Relaxed structures from a DFT study of the reaction Zn-O-H* + ZrCl4 → Zn-O-ZrCl3* + HCl (next cycle's ligand exchange; following O-H* + ZnMe2 → O-ZnMe* + CH4 and then O-ZnMe* + H2O → O-Zn(OH)* + CH4; the grafted Zn is bonded to one O and one OH of the surface) on α-cristobalite SiO2(101) with 4.9 single silanols per nm²

They can include metastable forms, forms that only their symmetry keeps from distorting, and reference structures, such as a clean host or a free molecule. Many lattices were held, and may come from another functional. Learned potentials proposed many of the starting structures, and made any amorphous part.

A slab (16 H, 65 O, 32 Si and 1 Zn atoms), relaxed in r2SCAN+rVV10 with the first 40 atoms held:
114
Lattice="12.8567 0 0 -2.0524 12.6918 0 0 0 27.5" pbc="T T F"
H 7.08 2.814 6
H 3.353 5.987 6
H -0.375 9.16 6
H 8.755 12.333 6
H 1.73 0.184 6.474
H 10.859 3.357 6.474
H 7.132 6.53 6.474
H 3.405 9.703 6.474
O 5.86 1.102 7.332
O 2.133 4.275 7.332
O 11.262 7.448 7.332
O 7.535 10.621 7.332
Si 6.589 2.542 7.355
Si 2.862 5.715 7.355
Si -0.866 8.888 7.355
Si 8.264 12.061 7.355
Si 2.254 0.294 7.843
O 9.266 0.518 7.774
Si 11.383 3.467 7.843
O 5.539 3.691 7.774
Si 7.656 6.64 7.843
O 1.812 6.864 7.774
Si 3.929 9.813 7.843
O 10.942 10.037 7.774
O 0 2.816 7.898
O 9.129 5.989 7.898
O 5.402 9.162 7.898
O 1.675 12.335 7.898
Si 5.232 0.017 8.345
O 2.383 1.84 8.29
Si 1.505 3.19 8.345
O 11.512 5.013 8.29
Si 10.634 6.363 8.345
O 7.785 8.186 8.29
Si 6.907 9.536 8.345
O 4.058 11.358 8.29
O 7.806 2.577 8.414
O 4.078 5.75 8.414
O 0.351 8.923 8.414
O 9.48 12.096 8.414
Si 9.104 1.719 8.852
O 10.411 2.67 8.869
Si 5.379 4.896 8.857
O 6.683 5.848 8.867
Si 1.646 8.066 8.852
O 2.956 9.013 8.866
Si 10.781 11.237 8.853
O -0.777 12.199 8.865
O 5.259 0.646 9.833
O 1.526 3.811 9.834
O 10.665 7.011 9.82
O 6.962 10.155 9.831
O 1.403 7.49 10.339
O 10.586 10.656 10.345
O 8.891 1.153 10.352
O 5.193 4.359 10.373
O 9.269 5.298 11.222
O 5.482 8.505 11.247
Si 4.589 0.383 11.276
O 0.092 2.162 11.306
Si 0.881 3.577 11.288
Si 10.008 6.742 11.262
Si 6.308 9.901 11.278
O 1.756 11.666 11.258
O 3.599 1.614 11.625
O -0.135 4.782 11.625
O 8.96 7.917 11.612
O 5.291 11.121 11.58
Si 9.386 1.333 11.882
Si 5.683 4.55 11.907
Si 1.923 7.696 11.859
Si 11.092 10.831 11.876
O 3.389 7.026 11.995
O 10.854 0.689 12.079
O 7.164 3.954 12.119
O -0.297 10.215 12.083
O 9.517 2.89 12.296
Si 4.898 7.471 12.343
O 2.076 9.245 12.259
O -1.67 12.402 12.273
O 5.76 0.385 12.41
Si 12.394 1.075 12.363
O 2.05 3.588 12.406
Si 8.716 4.292 12.374
O 5.76 6.104 12.36
O 11.171 6.778 12.385
O 7.45 9.896 12.417
Si 1.238 10.634 12.429
Si 5.049 12.221 12.737
O 8.352 0.544 12.846
Si 3.387 2.746 12.766
Si -0.37 5.921 12.757
O 0.909 6.903 12.846
Si 8.782 9.039 12.779
O 10.033 10.063 12.822
O 4.659 3.731 12.855
O -0.239 1.769 13.837
O 8.925 5.006 13.825
O 5.011 8.276 13.764
O 1.427 11.278 13.864
H 4.876 10.488 14.146
O 4.721 11.445 14.139
O 3.181 2.052 14.228
H 9.833 5.016 14.164
O -0.733 5.215 14.182
H 8.602 7.367 14.242
O 8.612 8.331 14.222
H 2.276 1.761 14.396
H -0.272 4.397 14.395
H 12.21 1.318 14.582
H 5.04 7.767 14.578
Zn 2.59 12.338 14.74
O 5.472 0.73 15.875
H 4.948 1.53 15.983

A slab (3 Cl, 15 H, 65 O, 32 Si, 1 Zn and 1 Zr atoms), relaxed in r2SCAN+rVV10 with the first 40 atoms held:
117
Lattice="12.8567 0 0 -2.0524 12.6918 0 0 0 27.5" pbc="T T F"
H 7.08 2.814 6
H 3.353 5.987 6
H -0.375 9.16 6
H 8.755 12.333 6
H 1.73 0.184 6.474
H 10.859 3.357 6.474
H 7.132 6.53 6.474
H 3.405 9.703 6.474
O 5.86 1.102 7.332
O 2.133 4.275 7.332
O 11.262 7.448 7.332
O 7.535 10.621 7.332
Si 6.589 2.542 7.355
Si 2.862 5.715 7.355
Si -0.866 8.888 7.355
Si 8.264 12.061 7.355
Si 2.254 0.294 7.843
O 9.266 0.518 7.774
Si 11.383 3.467 7.843
O 5.539 3.691 7.774
Si 7.656 6.64 7.843
O 1.812 6.864 7.774
Si 3.929 9.813 7.843
O 10.942 10.037 7.774
O 0 2.816 7.898
O 9.129 5.989 7.898
O 5.402 9.162 7.898
O 1.675 12.335 7.898
Si 5.232 0.017 8.345
O 2.383 1.84 8.29
Si 1.505 3.19 8.345
O 11.512 5.013 8.29
Si 10.634 6.363 8.345
O 7.785 8.186 8.29
Si 6.907 9.536 8.345
O 4.058 11.358 8.29
O 7.806 2.577 8.414
O 4.078 5.75 8.414
O 0.351 8.923 8.414
O 9.48 12.096 8.414
Si 10.779 11.239 8.844
Si 9.105 1.718 8.854
O 10.407 2.674 8.866
Si 5.374 4.887 8.854
O 6.677 5.847 8.869
Si 1.653 8.071 8.853
O 2.961 9.019 8.865
O -0.774 12.192 8.865
O 5.297 0.68 9.808
O 1.518 3.82 9.833
O 10.649 6.976 9.839
O 6.929 10.164 9.838
O 8.916 1.119 10.345
O 5.145 4.296 10.34
O 10.556 10.641 10.323
O 1.474 7.549 10.372
O 1.754 11.662 11.101
Si 4.58 0.387 11.215
O 0.044 2.218 11.296
Si 0.877 3.606 11.3
O 9.206 5.333 11.307
Si 10.006 6.739 11.301
O 5.566 8.452 11.291
Si 6.311 9.895 11.296
O 3.549 1.575 11.548
O 9.014 7.975 11.629
O -0.075 4.857 11.654
O 5.254 11.06 11.678
Si 11.09 10.882 11.831
Si 9.423 1.331 11.872
Si 5.656 4.425 11.872
Si 1.954 7.774 11.902
O 7.138 3.819 12.02
O -0.302 10.231 12.011
O 10.882 0.692 12.104
O 3.423 7.136 12.126
O 9.532 2.891 12.243
O -1.609 12.452 12.156
O 5.756 5.99 12.283
O 2.099 9.337 12.318
Si 1.208 10.711 12.309
O 5.736 0.373 12.357
Si 12.422 1.103 12.379
O 2.058 3.575 12.407
Si 8.654 4.244 12.384
O 11.165 6.752 12.423
Si 4.981 7.384 12.353
O 7.452 9.908 12.441
Si 3.344 2.654 12.746
Si 5.028 12.27 12.729
O 8.363 0.538 12.825
O 4.645 3.615 12.834
Si -0.328 5.975 12.804
Si 8.829 9.094 12.781
O 10.05 10.149 12.825
O 0.907 7.019 12.86
O 1.438 11.503 13.693
O -0.259 1.654 13.889
O 8.687 4.828 13.887
O 5.283 8.069 13.855
H 6.137 8.54 13.902
H 3.199 0.892 14.095
O 3.022 1.848 14.119
H 0.643 1.738 14.225
O 8.641 8.311 14.179
O 4.658 11.621 14.216
H 9.52 5.114 14.276
O -0.607 5.326 14.258
Zn 2.788 10.781 14.683
H 5.361 11.176 14.744
H 0.133 5.014 14.786
H 8.378 8.804 14.968
Cl 3.429 6.106 15.293
O 3.211 9.47 15.852
Zr 4.48 8.139 16.033
Cl 6.462 9.738 15.966
Cl 4.749 7.663 18.324

A slab (3 Cl, 15 H, 65 O, 32 Si, 1 Zn and 1 Zr atoms), relaxed in r2SCAN+rVV10 with the first 40 atoms held:
117
Lattice="12.8567 0 0 -2.0524 12.6918 0 0 0 27.5" pbc="T T F"
H 7.08 2.814 6
H 3.353 5.987 6
H -0.375 9.16 6
H 8.755 12.333 6
H 1.73 0.184 6.474
H 10.859 3.357 6.474
H 7.132 6.53 6.474
H 3.405 9.703 6.474
O 5.86 1.102 7.332
O 2.133 4.275 7.332
O 11.262 7.448 7.332
O 7.535 10.621 7.332
Si 6.589 2.542 7.355
Si 2.862 5.715 7.355
Si -0.866 8.888 7.355
Si 8.264 12.061 7.355
Si 2.254 0.294 7.843
O 9.266 0.518 7.774
Si 11.383 3.467 7.843
O 5.539 3.691 7.774
Si 7.656 6.64 7.843
O 1.812 6.864 7.774
Si 3.929 9.813 7.843
O 10.942 10.037 7.774
O 0 2.816 7.898
O 9.129 5.989 7.898
O 5.402 9.162 7.898
O 1.675 12.335 7.898
Si 5.232 0.017 8.345
O 2.383 1.84 8.29
Si 1.505 3.19 8.345
O 11.512 5.013 8.29
Si 10.634 6.363 8.345
O 7.785 8.186 8.29
Si 6.907 9.536 8.345
O 4.058 11.358 8.29
O 7.806 2.577 8.414
O 4.078 5.75 8.414
O 0.351 8.923 8.414
O 9.48 12.096 8.414
Si 9.107 1.72 8.85
O 10.407 2.677 8.866
Si 5.378 4.894 8.854
O 6.683 5.846 8.867
Si 1.65 8.068 8.861
O 2.957 9.018 8.864
Si 10.779 11.237 8.857
O -0.776 12.195 8.865
O 5.287 0.637 9.835
O 1.515 3.813 9.831
O 10.641 6.988 9.833
O 6.924 10.183 9.82
O 8.913 1.144 10.346
O 5.175 4.331 10.355
O 1.453 7.528 10.37
O 10.574 10.665 10.352
Si 4.535 0.389 11.232
O 5.482 8.498 11.229
O 1.689 11.683 11.215
O -0.046 2.231 11.268
Si 0.808 3.609 11.262
O 9.157 5.386 11.305
Si 9.971 6.788 11.282
Si 6.242 9.927 11.253
O 3.554 1.64 11.514
O -0.148 4.867 11.57
O 8.969 8.015 11.593
O 5.195 11.127 11.565
Si 9.357 1.361 11.889
Si 5.636 4.529 11.896
Si 1.916 7.761 11.912
Si 11.049 10.888 11.889
O 7.101 3.896 12.135
O 3.388 7.136 12.139
O -0.35 10.261 12.135
O 10.814 0.737 12.175
O -1.698 12.467 12.231
O 9.475 2.929 12.264
O 5.742 6.088 12.299
O 2.021 9.315 12.315
O 5.656 0.381 12.437
Si 12.366 1.134 12.387
O 1.966 3.563 12.397
Si 8.642 4.306 12.394
O 11.128 6.799 12.413
Si 4.936 7.487 12.386
O 7.39 9.982 12.389
Si 1.182 10.704 12.445
Si 3.313 2.731 12.688
Si 8.718 9.128 12.75
Si 4.991 12.232 12.725
O 8.26 0.591 12.796
O 4.58 3.712 12.816
Si -0.387 5.955 12.754
O 9.977 10.135 12.845
O 0.875 6.951 12.854
O 8.916 5.007 13.846
O 5.156 8.218 13.827
O 1.389 11.44 13.837
O -0.11 1.712 13.865
O 3.115 1.89 14.091
H -0.398 2.602 14.104
O -0.615 5.15 14.152
H 6.048 8.166 14.201
O 8.359 8.396 14.159
H 4.766 10.552 14.202
O 4.718 11.518 14.161
H 2.184 1.677 14.275
H 8.777 7.548 14.347
Zn 4.504 0.076 14.47
H 11.336 5.185 14.481
H 8.665 4.469 14.613
O 5.533 1.15 15.518
Cl 8.807 2.341 15.736
Cl 5.846 4.611 15.763
Zr 6.508 2.427 16.415
Cl 6.266 2.109 18.735

A slab (3 Cl, 15 H, 65 O, 32 Si, 1 Zn and 1 Zr atoms), relaxed in r2SCAN+rVV10 with the first 40 atoms held:
117
Lattice="12.8567 0 0 -2.0524 12.6918 0 0 0 27.5" pbc="T T F"
H 7.08 2.814 6
H 3.353 5.987 6
H -0.375 9.16 6
H 8.755 12.333 6
H 1.73 0.184 6.474
H 10.859 3.357 6.474
H 7.132 6.53 6.474
H 3.405 9.703 6.474
O 5.86 1.102 7.332
O 2.133 4.275 7.332
O 11.262 7.448 7.332
O 7.535 10.621 7.332
Si 6.589 2.542 7.355
Si 2.862 5.715 7.355
Si -0.866 8.888 7.355
Si 8.264 12.061 7.355
Si 2.254 0.294 7.843
O 9.266 0.518 7.774
Si 11.383 3.467 7.843
O 5.539 3.691 7.774
Si 7.656 6.64 7.843
O 1.812 6.864 7.774
Si 3.929 9.813 7.843
O 10.942 10.037 7.774
O 0 2.816 7.898
O 9.129 5.989 7.898
O 5.402 9.162 7.898
O 1.675 12.335 7.898
Si 5.232 0.017 8.345
O 2.383 1.84 8.29
Si 1.505 3.19 8.345
O 11.512 5.013 8.29
Si 10.634 6.363 8.345
O 7.785 8.186 8.29
Si 6.907 9.536 8.345
O 4.058 11.358 8.29
O 7.806 2.577 8.414
O 4.078 5.75 8.414
O 0.351 8.923 8.414
O 9.48 12.096 8.414
Si 5.376 4.897 8.843
Si 9.103 1.72 8.851
O 10.41 2.67 8.868
O 6.683 5.845 8.867
Si 1.651 8.066 8.856
O 2.956 9.021 8.863
Si 10.778 11.236 8.858
O -0.774 12.192 8.865
O 5.282 0.634 9.841
O 1.527 3.79 9.847
O 10.67 6.976 9.836
O 6.947 10.184 9.82
O 5.146 4.328 10.334
O 8.87 1.163 10.351
O 1.467 7.494 10.352
O 10.564 10.669 10.355
O 5.521 8.46 11.192
O 1.737 11.632 11.203
Si 4.565 0.345 11.25
O 0.056 2.12 11.256
Si 0.86 3.528 11.294
O 9.234 5.303 11.267
Si 10.035 6.714 11.294
Si 6.288 9.882 11.253
O 3.571 1.565 11.604
O -0.136 4.743 11.649
O 9.006 7.917 11.624
O 5.233 11.066 11.593
Si 5.672 4.518 11.848
Si 9.365 1.332 11.882
Si 1.952 7.709 11.886
Si 11.067 10.835 11.891
O 7.128 3.847 12.009
O 10.827 0.685 12.059
O 3.432 7.087 12.097
O -0.323 10.205 12.072
O 9.482 2.878 12.335
O 5.81 6.069 12.276
O 2.067 9.265 12.282
O -1.691 12.399 12.303
O 5.7 0.337 12.443
Si 12.361 1.071 12.369
O 2.021 3.489 12.43
Si 8.65 4.267 12.363
O 11.191 6.712 12.418
Si 4.975 7.453 12.35
O 7.436 9.908 12.387
Si 1.206 10.637 12.404
Si 3.394 2.704 12.734
Si 5.026 12.189 12.726
O 8.309 0.524 12.816
O 4.629 3.736 12.805
Si -0.321 5.882 12.8
O 0.921 6.911 12.833
Si 8.758 9.044 12.761
O 10.02 10.049 12.846
O 12.462 1.768 13.839
O 8.792 5.031 13.792
O 5.191 8.19 13.793
O 1.382 11.346 13.813
O 3.322 1.902 14.167
H 6.089 8.144 14.153
O 8.391 8.327 14.176
H 4.794 10.526 14.232
O 4.692 11.488 14.17
H 12.078 4.311 14.314
O -0.432 5.208 14.263
H 8.785 7.461 14.338
H 0.402 1.6 14.351
Zn 2.546 12.508 14.547
H 8.638 4.49 14.581
H 3.578 2.437 14.938
Cl 8.336 2.587 15.825
O 5.391 0.783 15.87
Cl 4.693 3.976 16.377
Zr 6.185 2.16 16.785
Cl 6.337 1.621 19.068

A slab (3 Cl, 15 H, 65 O, 32 Si, 1 Zn and 1 Zr atoms), relaxed in r2SCAN+rVV10 with the first 40 atoms held:
117
Lattice="12.8567 0 0 -2.0524 12.6918 0 0 0 27.5" pbc="T T F"
H 7.08 2.814 6
H 3.353 5.987 6
H -0.375 9.16 6
H 8.755 12.333 6
H 1.73 0.184 6.474
H 10.859 3.357 6.474
H 7.132 6.53 6.474
H 3.405 9.703 6.474
O 5.86 1.102 7.332
O 2.133 4.275 7.332
O 11.262 7.448 7.332
O 7.535 10.621 7.332
Si 6.589 2.542 7.355
Si 2.862 5.715 7.355
Si -0.866 8.888 7.355
Si 8.264 12.061 7.355
Si 2.254 0.294 7.843
O 9.266 0.518 7.774
Si 11.383 3.467 7.843
O 5.539 3.691 7.774
Si 7.656 6.64 7.843
O 1.812 6.864 7.774
Si 3.929 9.813 7.843
O 10.942 10.037 7.774
O 0 2.816 7.898
O 9.129 5.989 7.898
O 5.402 9.162 7.898
O 1.675 12.335 7.898
Si 5.232 0.017 8.345
O 2.383 1.84 8.29
Si 1.505 3.19 8.345
O 11.512 5.013 8.29
Si 10.634 6.363 8.345
O 7.785 8.186 8.29
Si 6.907 9.536 8.345
O 4.058 11.358 8.29
O 7.806 2.577 8.414
O 4.078 5.75 8.414
O 0.351 8.923 8.414
O 9.48 12.096 8.414
Si 9.106 1.724 8.833
Si 5.377 4.895 8.844
O 10.41 2.675 8.869
O 6.684 5.844 8.868
Si 1.652 8.065 8.859
O 2.956 9.021 8.863
Si 10.775 11.237 8.857
O -0.774 12.19 8.866
O 5.296 0.625 9.848
O 10.665 6.957 9.846
O 6.919 10.184 9.827
O 1.542 3.781 9.85
O 8.878 1.121 10.303
O 5.156 4.314 10.334
O 1.481 7.492 10.357
O 10.532 10.678 10.351
O 5.595 8.395 11.204
O 1.772 11.582 11.17
Si 4.605 0.289 11.262
O 0.123 2.101 11.297
Si 0.911 3.515 11.311
O 9.272 5.295 11.344
Si 10.07 6.703 11.325
Si 6.311 9.841 11.277
O 3.6 1.496 11.654
O -0.092 4.718 11.674
O 9.045 7.902 11.669
O 5.22 10.966 11.706
Si 9.419 1.284 11.81
Si 5.728 4.473 11.837
Si 1.991 7.689 11.889
Si 11.083 10.816 11.871
O 10.87 0.599 11.96
O 7.184 3.794 11.953
O -0.314 10.153 11.958
O 3.474 7.068 12.073
O 9.567 2.827 12.252
O 5.849 6.014 12.292
O 2.081 9.242 12.305
O -1.657 12.37 12.321
Si 12.378 1.034 12.354
O 2.094 3.483 12.427
Si 8.7 4.187 12.37
O 11.252 6.714 12.425
Si 5.021 7.403 12.361
O 7.482 9.899 12.385
Si 1.194 10.599 12.358
O 5.718 0.248 12.469
O 8.348 0.51 12.728
Si 3.447 2.677 12.737
O 4.705 3.675 12.81
Si -0.278 5.864 12.816
O 0.978 6.876 12.843
Si 8.796 9.044 12.789
Si 5.076 12.174 12.758
O 10.067 10.037 12.861
O 12.441 1.79 13.798
O 5.211 8.124 13.807
O 1.253 11.336 13.76
O 8.806 4.81 13.865
O 3.381 1.905 14.204
H 6.089 8.078 14.212
O 8.413 8.384 14.223
H -0.56 4.231 14.301
O -0.426 5.185 14.274
O 4.979 11.631 14.309
H 8.939 7.644 14.545
H 5.039 10.679 14.489
H 12.06 1.342 14.56
H 8.745 4.189 14.601
Zn 2.168 12.63 14.588
H 3.704 2.404 14.966
Cl 8.704 1.573 15.649
O 5.302 0.593 15.879
Zr 6.984 0.122 16.549
Cl 5.265 10.481 17.024
Cl 6.886 0.966 18.744

A slab (3 Cl, 15 H, 65 O, 32 Si, 1 Zn and 1 Zr atoms), relaxed in r2SCAN+rVV10 with the first 40 atoms held:
117
Lattice="12.8567 0 0 -2.0524 12.6918 0 0 0 27.5" pbc="T T F"
H 7.08 2.814 6
H 3.353 5.987 6
H -0.375 9.16 6
H 8.755 12.333 6
H 1.73 0.184 6.474
H 10.859 3.357 6.474
H 7.132 6.53 6.474
H 3.405 9.703 6.474
O 5.86 1.102 7.332
O 2.133 4.275 7.332
O 11.262 7.448 7.332
O 7.535 10.621 7.332
Si 6.589 2.542 7.355
Si 2.862 5.715 7.355
Si -0.866 8.888 7.355
Si 8.264 12.061 7.355
Si 2.254 0.294 7.843
O 9.266 0.518 7.774
Si 11.383 3.467 7.843
O 5.539 3.691 7.774
Si 7.656 6.64 7.843
O 1.812 6.864 7.774
Si 3.929 9.813 7.843
O 10.942 10.037 7.774
O 0 2.816 7.898
O 9.129 5.989 7.898
O 5.402 9.162 7.898
O 1.675 12.335 7.898
Si 5.232 0.017 8.345
O 2.383 1.84 8.29
Si 1.505 3.19 8.345
O 11.512 5.013 8.29
Si 10.634 6.363 8.345
O 7.785 8.186 8.29
Si 6.907 9.536 8.345
O 4.058 11.358 8.29
O 7.806 2.577 8.414
O 4.078 5.75 8.414
O 0.351 8.923 8.414
O 9.48 12.096 8.414
Si 5.377 4.897 8.842
Si 9.104 1.72 8.852
O 10.409 2.671 8.868
O 6.683 5.845 8.868
Si 1.651 8.066 8.856
O 2.956 9.021 8.863
Si 10.777 11.236 8.857
O -0.774 12.192 8.866
O 5.283 0.633 9.842
O 1.524 3.789 9.848
O 10.668 6.974 9.838
O 6.946 10.185 9.819
O 5.147 4.328 10.333
O 8.875 1.161 10.35
O 1.468 7.496 10.353
O 10.557 10.665 10.351
Si 4.564 0.34 11.249
O 5.521 8.46 11.19
O 1.732 11.629 11.195
O 0.046 2.122 11.256
Si 0.853 3.528 11.293
O 9.23 5.305 11.275
Si 10.033 6.716 11.296
Si 6.284 9.885 11.252
O 3.568 1.56 11.604
O 9.006 7.92 11.626
O 5.228 11.068 11.592
O -0.137 4.747 11.651
Si 5.671 4.519 11.848
Si 9.361 1.33 11.885
Si 1.952 7.712 11.887
Si 11.062 10.834 11.885
O 7.125 3.846 12.013
O 10.821 0.683 12.074
O 3.432 7.092 12.1
O -0.33 10.199 12.06
O 9.48 2.878 12.333
O 5.808 6.069 12.276
O 2.063 9.268 12.286
O -1.691 12.399 12.29
O 5.689 0.329 12.449
Si 12.358 1.069 12.371
O 2.014 3.482 12.43
Si 8.648 4.265 12.368
O 11.19 6.713 12.421
Si 4.976 7.455 12.351
O 7.433 9.912 12.385
Si 1.196 10.637 12.397
Si 3.391 2.703 12.727
Si 5.02 12.184 12.734
O 8.298 0.528 12.814
O 4.624 3.736 12.801
Si -0.321 5.885 12.802
O 0.922 6.913 12.834
Si 8.755 9.049 12.761
O 10.017 10.053 12.846
O 12.468 1.756 13.844
O 8.791 5.02 13.802
O 5.194 8.192 13.793
O 1.356 11.354 13.804
O 3.32 1.905 14.166
H 6.095 8.15 14.15
O 8.385 8.335 14.177
H 4.796 10.517 14.23
O 4.703 11.48 14.175
H 0.438 1.635 14.323
H 12.056 4.329 14.328
O -0.426 5.214 14.267
H 8.785 7.473 14.348
Zn 2.489 12.546 14.534
H 8.645 4.472 14.587
H 3.588 2.445 14.931
O 5.38 0.797 15.846
Cl 8.36 2.555 15.848
Cl 4.741 4 16.339
Zr 6.188 2.157 16.775
Cl 6.257 1.619 19.063
